Simulation summary

Formula  Symmetry  Theory  Result
Co3SrCs2F12  C2/m  r2SCAN+U  V_zz at the Cs nucleus -3.05 ×10²¹ V/m²; electric field gradient asymmetry η at the cesium nucleus 0.76; Cs quadrupolar coupling constant C_Q (absolute value) 0.253 MHz; maximum cesium nuclear quadrupole resonance (NQR) frequency 0.051 MHz; V_zz at the Sr nucleus -7.67 ×10²¹ V/m²; electric field gradient asymmetry η at the strontium nucleus 0.76
La4Sb2PN2  C2/m  r2SCAN+rVV10  V_zz at the Sb nucleus 29.1 ×10²¹ V/m²; electric field gradient asymmetry η at the antimony nucleus 0.92; Sb quadrupolar coupling constant C_Q (absolute value) 382 MHz; maximum antimony nuclear quadrupole resonance (NQR) frequency 102 MHz; V_zz at the P nucleus 1.80 ×10²¹ V/m²; electric field gradient asymmetry η at the phosphorus nucleus 0.85
Au2Sr2Ba  P21/m  r2SCAN meta-GGA  ε_2^inter(3 eV) 4.1; ε_2^inter(5 eV) 4.4
Al2FeMn  P4/mmm  r2SCAN meta-GGA  formation energy per atom -0.30 eV/atom
In2Ti6Si2O49P12  R-3  r2SCAN shifted to the HSE06 gap  ordinary index n_o at 589 nm (E ⊥ c) 1.78; refractive index n_c at 589 nm 1.77
Ac2FePuO8  P-1  r2SCAN+U  electron band mass 2.90 m_0
PaCaNa2S4  P2/m  r2SCAN meta-GGA  formation energy per atom -1.92 eV/atom
AuRb4H2F  P2/m  r2SCAN+rVV10  Rb 4p PDOS per atom integrated over occupied states 6.0; occupied Rb 4p band center relative to the valence band maximum -10.59 eV; Au 5d PDOS per atom integrated over occupied states 10; occupied Au 5d band center relative to the valence band maximum -2.16 eV; H 1s PDOS per atom integrated over occupied states 1.6; occupied H 1s band center relative to the valence band maximum -0.45 eV